crystal	case	method	remark	result
amorphous InGaZnO4 of low density (5.53 g/cm³)	O atom (bonded to 3 In; 3.35 Å from the defect) at interstitial H (charge -1; as H on metal; nearest metals Zn at 1.6 Å, In at 2.0 Å, Zn at 3.2 Å, Zn at 3.3 Å and In at 3.7 Å)	LAK on r²SCAN geometries	such values missed their lab check; a learned potential made the glass; usually not the lowest form at this charge	¹⁷O quadrupolar coupling constant C_Q 3.07 MHz
In-Zn-O in the amorphous phase (In:Zn at. ratio 1:1)	O atom (bonded to 4 In at 2.11 to 2.46 Å), melt-quench model no. 3, without defects	r2SCAN	such values missed their lab check; a learned potential made the glass	¹⁷O quadrupolar coupling constant C_Q 2.65 MHz; EFG asymmetry parameter η 0.72
amorphous oxide with a metal composition of In:Ga:Zn = 5:1:3	O atom (bonded to 3 In and 1 Zn; 3.89 Å from the defect) at interstitial H (charge -1; as a hydroxyl; nearest metals In at 2.5 Å, In at 2.6 Å, In at 2.6 Å, In at 2.7 Å and Zn at 3.4 Å)	HSE06 on r²SCAN geometries	such values missed their lab check; a learned potential made the glass; it may ionize in a larger cell; metals trap two of the electrons, and in HSE06 such forms are almost never as stable as charge +1; includes a lasting rearrangement of the glass	¹⁷O quadrupolar coupling constant C_Q -2.25 MHz
amorphous oxide with a metal composition of In:Ga:Zn = 4:2:3	O atom (bonded to 1 In and 2 Zn; 2.22 Å from the defect) at an O vacancy (charge +2; the missing O was bonded to 2 In and 2 Ga; nearest metals Ga at 2.3 Å, In at 2.3 Å, Ga at 2.6 Å, In at 2.6 Å and In at 3.4 Å)	LAK on r²SCAN geometries	such values missed their lab check; a learned potential made the glass; the sign means little, as η is near 1	¹⁷O quadrupolar coupling constant C_Q -3.92 MHz
amorphous oxide with a metal composition of In:Ga:Zn = 2:1:2	O atom (bonded to 3 In; 2.86 Å from the defect) at interstitial H (charge +1; as a hydroxyl; nearest metals In at 2.6 Å, Zn at 2.7 Å, In at 2.7 Å, In at 2.7 Å and In at 2.8 Å)	HSE06 on r²SCAN geometries	such values missed their lab check; a learned potential made the glass	¹⁷O quadrupolar coupling constant C_Q 4.22 MHz
amorphous oxide with a metal composition of In:Ga:Zn = 1:4:1	O atom (bonded to 2 In and 1 Ga at 1.83 to 2.13 Å), melt-quench model no. 2, without defects	r²SCAN with semicore states	such values missed their lab check; a learned potential made the glass; the sign means little, as η is near 1	¹⁷O quadrupolar coupling constant C_Q -4.19 MHz
amorphous oxide with a metal composition of In:Ga:Zn = 3:1:2	O atom (bonded to 2 In and 1 Ga; 3.41 Å from the defect) at interstitial H (charge -1; as a hydroxyl; nearest metals Ga at 2.4 Å, In at 2.6 Å, In at 2.7 Å, Zn at 3.3 Å and In at 3.6 Å)	HSE06 on r²SCAN geometries	such values missed their lab check; a learned potential made the glass; it may ionize in a larger cell; metals trap two of the electrons, and in HSE06 such forms are almost never as stable as charge +1	¹⁷O quadrupolar coupling constant C_Q 5.42 MHz
In2O3 (amorphous)	O atom (bonded to 4 In; 3.33 Å from the defect) at an O vacancy (charge 0; the missing O was bonded to 4 In; nearest metals In at 1.6 Å, In at 2.1 Å, In at 2.1 Å and In at 2.7 Å)	HSE06 on r²SCAN geometries	such values missed their lab check; a learned potential made the glass; it may ionize in a larger cell	¹⁷O quadrupolar coupling constant C_Q 1.93 MHz